First-principles data

Q: What does DFT-r2SCAN give for Na$_4$UO$_2$(CO$_3$)$_3$ (sodium uranyl tricarbonate) (Cc)?
A: The ΔH$_f$ is -2.16 eV per atom.

Task: estimate the r²SCAN+U result for Rb4UBr7 (C2/m).
Answer: volume per atom 44.1 Å³/atom

Q: What does DFT-r2SCAN give for Mg7 Zn5 (C2/m)?
A: The ρλ figure of merit along the worst transport axis is 15.5 ×10⁻¹⁶ Ω m².

Q: What does r²SCAN+U give for In2 Mn1 O6 Zn1 (R3)?
A: The zinc 3d occupation number per atom is 9.9, the zinc 3d band centre (filled states only, valence band top at zero) is -4.33 eV, the manganese 3d occupation number per atom is 4.8, the manganese 3d band centre (filled states only, valence band top at zero) is -3.65 eV, the indium 5s occupation number per atom is 0.5 and the indium 5s band centre (filled states only, valence band top at zero) is -4.77 eV.

Q: What does r²SCAN+U give for Cr1 Mn3 O6 (P1)?
A: The average Bader volume per Mn atom is 8.2 Å^3, the average Bader volume per Cr atom is 7.6 Å^3 and the average Bader volume per O atom is 11.6 Å^3.

Task: estimate the DFT-r2SCAN result for K1 Ni1 S4 U1 (P2$_1$/m).
Answer: electronic density of states at the Fermi level N(E$_F$) 0.20 per eV per atom

Task: estimate the DFT-r2SCAN result for τ-MnAl (P4/mmm).
Answer: absorption cross section per unit volume of a small sphere in water from 400 to 700 nm 16 μm²/μm³ and absorption cross section per unit volume of a small sphere in water from 700 to 1350 nm 5.0 μm²/μm³

Task: estimate the DFT-r2SCAN result for Pa1 Pu2 Zn6 (R-3m).
Answer: electric field gradient V$_{zz}$ at Zn 1.81 ×10²¹ V/m², asymmetry parameter of the electric field gradient at Zn 0.80, Zn quadrupolar coupling constant C$_Q$ (absolute value) 5.35 MHz and position of the highest-frequency peak in the zinc NQR spectrum 1.46 MHz

Task: estimate the r²SCAN+rVV10 result for In3 Sb1 Se2 (I4/mmm).
Answer: electric field gradient V$_{zz}$ at Sb 11.1 ×10²¹ V/m², asymmetry parameter of the electric field gradient at Sb 0.00, Sb quadrupolar coupling constant C$_Q$ (absolute value) 146 MHz, position of the highest-frequency peak in the antimony NQR spectrum 43.9 MHz, electric field gradient V$_{zz}$ at Se 1.91 ×10²¹ V/m² and asymmetry parameter of the electric field gradient at Se 0.00

Task: estimate the r²SCAN shifted to the HSE06 gap result for Cd1 O6 Si1 Te1 (P-31c).
Answer: RI (long-wavelength limit) 1.86, ε$_∞$ 3.47, index of refraction at 589 nm 1.89, long-wavelength Δn 0.073, birefringence at 589 nm 0.077 and Abbe's number 45

Q: What does DFT-r2SCAN give for Mg2Pt9In (P4/mmm)?
A: The absorptive part of the interband relative permittivity at 3 eV is 13 and the absorptive part of the interband relative permittivity at 5 eV is 6.1.

Q: What does DFT-r2SCAN give for As4 Pd4 Ti2 Zr1 (Pm)?
A: The ΔH$_f$ is -0.80 eV per atom.

Task: estimate the DFT-r2SCAN result for Ca1 La1 Si3 Zn1 (Fmmm).
Answer: mean Bader effective charge Q$_B$ of Ca 1.37 e, mean Bader effective charge Q$_B$ of La 1.38 e, mean Bader effective charge Q$_B$ of Zn -0.39 e and mean Bader effective charge Q$_B$ of Si -0.79 e

Q: What does DFT-r2SCAN give for B2 Sc2 Zn1 (Cmmm)?
A: The shear modulus is 94.2 GPa, the Young's modulus is 224 GPa, the Poisson ratio (ν) is 0.19, the density is 4.38 g cm⁻³, the inverse volume compressibility is 115 GPa and the universal anisotropy index A^U is 1.4.

Q: What does r²SCAN+rVV10 give for O8 S2 Si1 (C2/m)?
A: The hole effective mass m$_h$* at 6° from the (001) normal is 1.8 m_e, the hole effective mass at 6 degrees from the crystallographic a direction is 6.2 m_e and the hole mass along the b-axis is 13 m_e.

Task: estimate the DFT-r2SCAN result for Ac3PdO6 (P-1).
Answer: mean Bader effective charge Q$_B$ of Pd 1.02 e, mean Bader effective charge Q$_B$ of Ac 2.25 e and mean Bader effective charge Q$_B$ of O -1.29 e

Task: estimate the DFT-r2SCAN result for Al2 Si1 Zr1 (I-4m2).
Answer: absorption cross section per unit volume of a small sphere in water from 400 to 700 nm 6.5 μm²/μm³ and absorption cross section per unit volume of a small sphere in water from 700 to 1350 nm 2.9 μm²/μm³

Q: What does DFT-r2SCAN give for NpS (Fm-3m)?
A: The Np–S nearest-neighbor distance is 2.83 angstrom.

Task: estimate the r²SCAN+rVV10 result for Ba3 Te7 U1 (Imm2).
Answer: volume per atom 37.6 Å³/atom

Task: estimate the DFT-r2SCAN result for B2 Nb2 Ru5 V1 (P4/mbm).
Answer: ρλ figure of merit along the worst transport axis 79.4 ×10⁻¹⁶ Ω m²

Task: estimate the r²SCAN+rVV10 shifted to the HSE06 gap result for Cl1 Rb1 Te2 Th1 (P2$_1$/m).
Answer: principal refractive index at 589 nm (5° from a) 2.26, refractive index at 589 nm nearly normal to the ab plane 2.52 and n$_b$(589 nm) 2.84

Q: What does DFT-r2SCAN give for La5Pt4AuAl15 (I4mm)?
A: The lightness (L*) is 79, the CIELAB a* (+ red, − green) is 3, the b* (CIELAB color) is 4 and the CIELAB chroma C* is 5.

Task: estimate the DFT-r2SCAN result for HfZrCu2Ge4 (P4mm) (remark: metallic, and in good metals electrons carry most of the heat).
Answer: K/μ 1.64, longitudinal acoustic velocity 5.17 km/s, sound velocity v$_T$ (shear mode) 3.00 km/s, mean sound velocity v$_m$ 3.33 km/s, Debye temperature 390 K and minimal lattice thermal conductivity (k$_{min}$) 0.97 W/m-K

Q: What does DFT-r2SCAN give for SrCo2B2 (I4/mmm)?
A: The real dielectric function ε$_1$(633 nm) is 3.4 and the dielectric loss factor ε″ at 633 nm wavelength is 14.